Calculated properties

According to HISS, a (110) slab of TiMo8 [No. 139] (13.3 Å thick) has a vacuum work function of 4.68 eV.
According to HSE06 hybrid DFT, a (10-10) slab of Ca5ZnPb3 [No. 193] (8.1 Å thick) has a computed E_g of 0.00 eV.
At the r2SCAN meta-GGA level, a (010) slab of ZrCoGa2 [No. 63] (9.4 Å thick) shows a specific surface energy of 1.78 J/m².
At the HSE06 hybrid DFT level, a (001) slab of VAu8 [No. 139] (4.0 Å thick) (remark: not the ground state; doubtful) shows a degree of spin polarisation around E_F of -34.59 %.
According to HSE06 hybrid DFT, the (100) surface of ScRu4Sn3 [I4/mmm] (6.7 Å film) has a computed E_g of 0.00 eV.
At the r2SCAN meta-GGA level, Sc15TaPt4Pd8Zn4 [No. 160] shows a DOS near E_F (about ±0.4 eV) of 0.681 states/eV per atom.
At the HSE06 hybrid DFT level, a (11-20) slab of Sr2SbBr [No. 166] (7.1 Å thick) shows an electron affinity (EA) of 2.88 eV.
At the MS1 level, the (100) surface of CrP2 [C2/m] (17.6 Å film) (remark: doubtful: it includes the strain energy of another functional's geometry) shows a specific surface energy of 1.53 J/m².